Within r2SCAN+rVV10 with HSE06 band edges, tetragonal In(001) on a triclinic HfZrO4(001) [baddeleyite (001)] substrate (remark: this method failed a lab check: a barrier's change between two metals on one substrate) is found to have an electron Schottky barrier of 1.20 eV and a hole Schottky barrier of 4.17 eV.
Within r2SCAN+rVV10, orthorhombic Co2Si(100) deposited on tetragonal Ni2B(211) is found to have an ideal work of separation (W_sep) of 5.10 J m⁻², a d_min (film–substrate) of 1.99 Å and a ΔΦ (Co2Si relative to Ni2B) of -1.27 eV.
Within r2SCAN+rVV10, Pmmn CuTe(001) on Ibam SiSe2(100) is found to have a d_min (film–substrate) of 3.79 Å and an interfacial dipole energy of 0.03 eV.
cubic ScPd3(100) on a monoclinic ZrO2(111) substrate was studied in r2SCAN+rVV10 with HSE06 band edges (remark: this method failed a lab check: a barrier's change between two metals on one substrate), where its electron Schottky barrier equals 1.14 eV and its hole Schottky barrier equals 4.06 eV.
the PbHfO3–LaSc0.25Y0.75O3 heterointerface, coherently strained to (001)-oriented PbHfO3 was studied in a dielectric-dependent hybrid with spin–orbit coupling (remark: this method failed a lab check: barrier for electrons), where its barrier height for electrons going from PbHfO3 to LaSc0.25Y0.75O3 equals 2.514 eV.
Within r2SCAN+rVV10 with HSE06 band edges, a film of tetragonal HgCdTe2(112) [zincblende (110)] on tetragonal AgInTe2(110), lattice match 3 (remark: not checked against measurements) is found to have a barrier height for holes going from HgCdTe2 to AgInTe2 of -0.02 eV and a barrier height for electrons going from AgInTe2 to HgCdTe2 of -0.39 eV.
tetragonal Nb3Si(110) on a cubic LaAlO3(110) substrate was studied in r2SCAN+rVV10 with HSE06 band edges (remark: this method failed a lab check: a barrier's change between two metals on one substrate), where its electron Schottky barrier equals 0.78 eV and its hole Schottky barrier equals 4.09 eV.
largely disordered CdNi on amorphous HfSiO4 with 7 O/nm² between them was studied in r2SCAN (remark: a learned potential made the glass; this method failed its lab check), where its Φ_m,eff equals 5.034 eV.
hexagonal Ti5Si3(0001) on a rhombohedral YOF(0001) substrate was studied in r2SCAN+rVV10 with HSE06 band edges (remark: this method failed a lab check: a barrier's change between two metals on one substrate), where its electron Schottky barrier equals 1.42 eV and its hole Schottky barrier equals 5.24 eV.
Within r2SCAN with HSE06 band edges, TiPt8 on InP(110) (remark: this method failed its lab check) is found to have an electron Schottky barrier of 0.27 eV and a hole Schottky barrier of 1.06 eV.
cubic TlCl(110) deposited on tetragonal CuAlSe2(110) was studied in r2SCAN+rVV10, where its ideal work of separation (W_sep) equals 0.55 J m⁻², its d_min (film–substrate) equals 2.25 Å and its interfacial dipole energy equals -1.47 eV.
Within r2SCAN, a largely disordered NiTa/a-HfO2 stack, with 2 O/nm² at the interface (remark: a learned potential made the glass; this method failed its lab check) is found to have a Φ_m,eff of 4.119 eV.